{"formula": "C_O near the a-Al2O3/a-InGaZnO4 interface", "case": "d_int = 6.3 Å (in a-InGaZnO4, from interface #2)", "xc": "HISS", "remark": "one site in one model; shallow levels aren't counted; includes a wider rearrangement of the stack", "q for E_VBM ≤ EF ≤ E_CBM in a-InGaZnO4 [e]": 4}